DFT results

compound & space group & case & method & result \\
\hline
Cs2CuVO4 & C2/m, no. 12 & - & r2SCAN+U & magnetic moment 0.00 μB per atom \\
Ba2Ca2Sb2O & I4/mmm & - & DD-r2SCANH with spin-orbit coupling & calculated band gap 1.00 eV \\
AgP3Se6 & C2, no. 5 & - & r2SCAN+rVV10 & magnetic moment 0.00 μB per atom \\
Na2TiF6 (disodium hexafluorotitanate) & R3, no. 146 & (10-17) surface plane & r²SCAN & surface energy 0.31 J/m² \\